Relaxed structures from a DFT study of interstitial H in amorphous In-Ti oxide (In:Ti = 5:1)

They can include metastable forms and reference structures, such as a clean host or a free molecule. Learned potentials proposed many of the starting structures, and made any amorphous part.

A periodic cell (HIn50O95Ti10, charge -1), relaxed in r2SCAN:
156
Lattice="12.5954 0 0 0 12.5954 0 0 0 12.5954" pbc="T T T"
O 3.715 5.399 0.076
In 4.648 10.956 0.122
O 11.801 8.894 0.188
O 9.968 12.566 0.155
In 1.49 2.43 0.447
O 7.556 7.408 0.415
In 10.126 10.294 0.399
O 2.519 10.874 0.379
In 7.797 12.545 0.377
O 5.675 0.272 0.451
O 8.022 10.479 0.544
O 11.986 1.953 0.574
O 3.546 2.176 0.645
In 5.116 7.029 0.559
H 12.572 10.765 0.634
O 0.122 11.723 0.758
O 10.52 5.323 0.874
O 8.19 3.263 1.016
In 8.041 5.37 1.128
In 4.781 3.736 1.277
In 11.27 7.208 1.343
O 0.925 6.253 1.637
O 5.931 5.407 1.731
In 11.266 0.416 1.903
O 2.775 8.682 1.851
In 7.691 8.91 1.899
In 11.292 3.719 1.977
O 9.809 8.621 1.979
O 4.993 10.92 2.174
O 0.794 3.408 2.298
O 5.713 8.125 2.28
In 1.696 11.366 2.377
In 5.145 0.425 2.533
O 7.722 0.363 2.518
O 10.422 11.162 2.534
O 10.232 2.111 2.803
Ti 2.024 4.991 2.826
Ti 1.463 7.809 2.762
In 7.973 2.421 2.863
O 5.785 2.514 2.872
O 3.316 3.711 2.931
O 0.584 9.562 2.893
O 2.948 0.468 2.953
O 3.114 6.415 2.992
O 8.139 6.002 3.071
O 11.977 7.374 3.341
In 4.246 9.374 3.294
O 0.272 0.28 3.362
In 11.156 9.39 3.61
In 1.597 1.979 3.678
In 6.116 6.575 3.688
O 7.628 9.87 3.758
In 8.839 11.69 3.786
O 10.895 4.572 4.015
O 2.687 10.617 4.218
O 1.915 7.91 4.538
O 5.266 0.267 4.624
In 4.745 3.153 4.64
O 1.46 5.083 4.569
O 8.34 3.263 4.76
O 10.412 0.426 4.93
In 10.583 2.629 4.943
O 5.102 5.216 4.857
In 8.893 5.421 4.856
O 4.708 8.156 4.885
In 12.103 6.194 5.149
O 7.492 7.428 5.122
O 12.317 10.759 5.105
O 0.074 2.284 5.247
In 3.343 6.315 5.238
O 9.832 9.438 5.196
O 2.947 2.241 5.273
Ti 1.205 9.497 5.304
In 3.282 12.472 5.264
Ti 12.33 12.574 5.351
Ti 7.947 9.087 5.487
O 8.234 11.619 5.708
O 12.436 8.322 5.931
O 10.215 6.399 6.048
O 1.402 0.048 6.119
In 6.317 12.086 6.259
In 1.405 3.548 6.433
O 5.561 2.718 6.526
O 6.504 9.877 6.644
O 2.264 9.759 6.704
O 7.784 5.134 6.84
O 9.753 2.445 6.93
In 7.608 2.978 6.921
O 0.041 5.098 6.854
In 4.525 8.989 6.868
O 4.392 11.748 6.946
In 9.541 0.166 6.989
O 3.336 7.253 7.048
O 3.088 4.696 7.073
In 10.846 9.197 7.079
O 11.664 0.131 7.171
O 8.715 8.46 7.339
O 7.503 0.856 7.419
In 9.428 6.505 7.957
O 2.058 2.245 8.056
In 4.179 3.043 8.077
Ti 6.566 5.931 8.069
O 5.797 7.556 8.052
O 9.567 10.859 8.062
In 0.747 0.581 8.297
Ti 2.626 6.265 8.431
O 12.093 10.25 8.501
In 7.72 9.851 8.564
In 12.339 6.004 8.733
O 1.304 7.547 8.709
O 11.05 7.711 8.678
In 1.601 9.658 8.697
O 5.537 4.65 8.782
O 4.003 9.6 8.919
In 10.184 2.786 8.957
In 4.316 11.737 9.011
O 10.468 4.938 9.071
O 6.644 11.586 9.131
O 2.106 11.778 9.07
O 7.928 2.702 9.158
Ti 7.091 0.84 9.345
O 5.296 1.283 9.281
O 1.484 4.988 9.265
O 7.837 6.303 9.312
O 9.896 0.493 9.42
O 12.191 2.214 9.446
Ti 10.854 11.37 9.459
O 3.646 6.564 9.887
In 1.457 3.069 10.035
In 5.082 8.187 10.052
O 3.602 3.193 10.156
O 7.192 8.787 10.296
O 12.259 12.274 10.364
In 11.614 8.478 10.668
In 4.725 4.865 10.798
O 1.085 9.68 10.771
O 10.338 10.255 10.802
O 12.201 6.399 10.998
O 4.022 12.065 11.033
O 10.032 3.05 11.131
Ti 7.891 7.226 11.113
O 7.554 0.994 11.158
In 10.415 5.231 11.248
O 5.92 6.563 11.223
O 9.682 7.409 11.204
In 1.59 11.801 11.243
In 11.127 1.218 11.323
O 1.806 1.292 11.3
In 4.43 1.554 11.424
In 7.856 3.115 11.421
O 8.295 5.193 11.625
O 5.765 3.295 11.883
O 1.036 4.069 11.887
In 1.609 6.046 11.982
O 4.493 8.913 12.034
In 2.27 8.744 12.284

A periodic cell (HIn50O95Ti10, charge -1), relaxed in HSE06:
156
Lattice="12.5954 0 0 0 12.5954 0 0 0 12.5954" pbc="T T T"
O 3.735 5.418 0.055
In 4.618 10.962 0.113
O 11.755 8.878 0.193
O 9.973 12.562 0.164
In 1.493 2.433 0.439
O 7.567 7.404 0.412
In 10.128 10.305 0.406
O 2.501 10.876 0.354
In 7.794 12.539 0.379
O 5.672 0.251 0.466
In 5.132 7.03 0.543
O 11.997 1.95 0.578
O 3.549 2.192 0.628
O 8.038 10.48 0.554
H 12.567 10.773 0.661
O 0.124 11.721 0.807
O 10.537 5.319 0.884
O 8.162 3.27 1.027
In 8.026 5.367 1.131
In 4.782 3.745 1.264
In 11.249 7.208 1.37
O 0.911 6.26 1.647
O 5.927 5.413 1.717
In 11.259 0.421 1.907
O 2.739 8.703 1.853
In 7.693 8.916 1.896
In 11.303 3.725 2.001
O 9.801 8.616 2.005
O 4.947 10.915 2.158
O 0.803 3.403 2.304
O 5.718 8.121 2.273
In 1.682 11.357 2.383
In 5.102 0.422 2.526
O 7.753 0.374 2.507
O 10.416 11.166 2.547
O 10.241 2.12 2.8
Ti 2.014 4.995 2.831
Ti 1.448 7.813 2.761
O 2.918 0.47 2.939
In 7.963 2.419 2.863
O 5.767 2.501 2.884
O 3.327 3.764 2.897
O 0.562 9.558 2.894
O 3.063 6.444 2.984
O 8.115 5.931 3.095
In 4.226 9.371 3.277
O 0.251 0.289 3.379
O 11.97 7.372 3.355
In 11.149 9.394 3.619
In 1.573 1.968 3.695
In 6.128 6.58 3.681
O 7.643 9.871 3.758
In 8.829 11.691 3.78
O 10.897 4.56 4.032
O 2.671 10.617 4.216
O 1.893 7.928 4.534
O 5.253 0.19 4.597
In 4.732 3.188 4.63
O 1.472 5.087 4.568
O 8.351 3.234 4.762
O 5.072 5.244 4.822
O 10.426 0.429 4.943
In 10.585 2.613 4.947
In 8.902 5.376 4.864
O 4.698 8.173 4.87
O 7.496 7.458 5.1
O 12.329 10.77 5.116
O 2.949 2.27 5.239
In 12.094 6.211 5.166
In 3.328 6.348 5.202
O 9.835 9.438 5.205
O 0.075 2.313 5.257
Ti 1.201 9.498 5.315
In 3.284 12.458 5.265
Ti 12.33 12.569 5.349
Ti 7.959 9.09 5.484
O 8.234 11.65 5.697
O 12.419 8.34 5.933
O 1.407 0.074 6.087
O 10.2 6.359 6.06
In 6.318 12.087 6.254
In 1.413 3.567 6.43
O 5.561 2.737 6.51
O 6.51 9.88 6.645
O 2.237 9.766 6.71
O 7.762 5.112 6.836
O 9.752 2.437 6.941
In 7.608 2.957 6.932
O 0.081 5.142 6.856
In 4.57 8.917 6.872
In 9.55 0.166 6.994
O 3.321 7.237 7.022
O 4.404 11.857 6.973
O 3.096 4.685 7.102
In 10.845 9.212 7.091
O 11.681 0.142 7.164
O 8.723 8.472 7.341
O 7.503 0.845 7.433
O 2.051 2.254 8.046
In 9.442 6.519 7.967
O 5.804 7.497 8.038
In 4.186 3.048 8.07
Ti 6.584 5.893 8.086
O 9.572 10.873 8.075
In 0.764 0.589 8.275
Ti 2.628 6.253 8.417
O 12.084 10.264 8.502
In 7.734 9.866 8.569
In 12.349 6.011 8.746
O 1.325 7.54 8.704
O 11.06 7.715 8.68
In 1.575 9.652 8.692
O 5.566 4.62 8.799
O 4.052 9.59 8.884
In 10.196 2.781 8.963
In 4.323 11.72 9.011
O 10.485 4.937 9.072
O 6.659 11.589 9.149
O 2.099 11.771 9.065
O 7.945 2.683 9.165
O 5.325 1.29 9.303
O 1.486 4.995 9.269
O 7.859 6.286 9.307
O 9.931 0.485 9.435
Ti 7.09 0.837 9.356
O 12.202 2.207 9.456
Ti 10.866 11.374 9.476
O 3.674 6.55 9.839
In 1.465 3.073 10.029
In 5.092 8.175 10.04
O 3.608 3.187 10.141
O 7.198 8.761 10.271
O 12.253 12.263 10.397
In 11.586 8.463 10.687
In 4.722 4.862 10.792
O 1.091 9.673 10.763
O 10.346 10.253 10.802
O 12.184 6.394 11.002
O 4.033 12.078 11.02
O 10.034 3.049 11.131
Ti 7.889 7.21 11.105
O 7.562 0.991 11.168
In 10.409 5.225 11.249
O 5.926 6.562 11.213
O 9.661 7.397 11.183
In 1.592 11.804 11.223
In 11.133 1.221 11.332
O 1.806 1.293 11.3
In 4.429 1.563 11.417
In 7.859 3.108 11.426
O 8.3 5.186 11.636
O 5.765 3.297 11.876
O 1.075 4.074 11.885
In 1.599 6.053 12.001
O 4.49 8.915 12.02
In 2.273 8.744 12.271

A periodic cell (In50O95Ti10), relaxed in r2SCAN:
155
Lattice="12.5954 0 0 0 12.5954 0 0 0 12.5954" pbc="T T T"
O 11.697 8.91 0.096
In 4.749 11.085 0.128
O 9.979 12.58 0.17
In 7.812 0.058 0.427
In 10.123 10.354 0.41
O 2.602 11.053 0.445
In 1.3 2.141 0.462
O 7.71 7.417 0.481
O 5.696 0.378 0.564
O 3.415 2.239 0.632
O 11.675 2.193 0.556
In 4.788 7.135 0.632
O 8.003 10.564 0.562
O 0.593 0.041 0.813
O 10.393 5.37 0.88
O 8 3.217 0.965
In 7.865 5.35 1.077
In 4.817 3.579 1.328
In 11.215 7.245 1.266
O 0.863 6.338 1.418
O 5.689 5.449 1.587
O 2.907 8.461 1.624
In 11.318 0.539 1.877
In 7.663 8.991 1.888
In 11.234 3.781 1.978
O 9.812 8.672 2.022
O 5.047 10.901 2.182
O 0.753 3.391 2.299
O 5.72 8.12 2.279
In 1.664 11.556 2.364
O 0.645 9.573 2.523
O 10.51 11.249 2.507
In 5.269 0.392 2.65
O 7.73 0.453 2.584
Ti 1.385 7.828 2.64
Ti 1.979 4.96 2.768
O 10.193 2.162 2.867
In 7.971 2.563 2.914
O 3.296 3.753 2.943
O 3.021 6.419 2.906
O 5.772 2.539 2.968
O 3.013 0.526 3.095
O 7.823 5.33 3.137
O 12.028 7.411 3.287
In 4.212 9.383 3.262
O 0.256 0.35 3.467
In 11.214 9.448 3.538
In 6.073 6.519 3.644
In 1.599 2.031 3.724
O 7.686 9.97 3.728
In 8.911 11.791 3.799
O 10.898 4.628 4.02
O 2.646 10.607 4.157
O 1.893 7.999 4.403
O 1.442 5.126 4.537
O 5.299 0.249 4.713
In 4.712 3.209 4.696
O 7.636 7.441 4.826
O 8.393 3.209 4.871
O 4.994 5.28 4.878
In 8.878 5.435 4.867
O 4.675 8.181 4.862
O 10.443 0.42 4.98
In 10.584 2.647 4.971
O 12.388 10.742 4.976
In 12.105 6.209 5.149
In 3.264 6.423 5.152
O 9.902 9.425 5.169
O 0.059 2.298 5.322
O 2.918 2.332 5.332
Ti 1.225 9.508 5.338
In 3.292 12.447 5.267
Ti 8.021 9.106 5.397
Ti 12.347 12.569 5.367
O 8.284 11.578 5.724
O 12.469 8.32 5.95
O 1.418 0.042 6.145
O 10.229 6.358 6.073
In 6.351 12.014 6.308
In 1.41 3.554 6.46
O 5.55 2.804 6.557
O 6.535 9.826 6.573
O 2.234 9.808 6.74
O 7.757 5.171 6.845
In 7.61 2.975 6.919
O 0.136 5.17 6.894
In 4.521 9.019 6.863
O 4.382 11.633 6.936
In 9.55 0.153 7.023
O 9.784 2.415 6.972
O 3.259 7.294 6.998
In 10.848 9.181 7.097
O 11.681 12.58 7.217
O 3.03 4.707 7.251
O 8.7 8.428 7.27
O 7.498 0.856 7.404
In 9.379 6.488 7.965
O 5.774 7.6 8.036
O 2.024 2.247 8.081
In 4.194 3.075 8.129
Ti 6.528 5.958 8.074
O 9.581 10.805 8.068
In 0.743 0.573 8.312
Ti 2.61 6.298 8.405
In 7.71 9.81 8.524
O 1.263 7.569 8.723
O 10.999 7.685 8.669
O 12.071 10.138 8.679
O 5.54 4.692 8.848
In 12.321 6.032 8.751
In 1.611 9.651 8.752
O 3.959 9.609 8.921
In 10.152 2.809 8.96
O 6.615 11.579 9.032
In 4.273 11.744 9.01
O 7.859 2.696 9.137
O 10.469 4.958 9.097
O 5.229 1.308 9.237
O 2.05 11.753 9.16
Ti 7.029 0.839 9.323
O 7.776 6.343 9.322
O 9.853 0.476 9.418
O 12.142 2.172 9.451
Ti 10.798 11.38 9.505
O 1.44 5.126 9.564
O 3.67 6.664 9.79
In 1.407 3.071 10.008
In 5.085 8.248 10.06
O 3.547 3.319 10.152
O 7.176 8.814 10.309
O 12.177 12.256 10.499
In 11.487 8.527 10.612
In 4.66 4.982 10.822
O 10.188 10.284 10.807
O 1.128 9.609 10.873
O 4.126 12.108 11.032
O 7.493 0.984 11.135
O 9.903 3.079 11.081
O 12.15 6.469 11.109
O 9.638 7.365 11.118
O 1.948 1.319 11.153
Ti 7.836 7.242 11.161
In 11.018 1.272 11.331
In 10.315 5.23 11.267
In 4.241 1.633 11.375
In 7.728 3.121 11.37
O 5.836 6.669 11.368
In 1.495 11.902 11.354
O 8.174 5.198 11.593
In 1.372 5.739 11.835
O 5.636 3.352 11.881
O 0.806 3.81 11.908
O 4.423 9.025 11.998
O 3.353 5.733 12.447
In 2.303 9.1 12.397
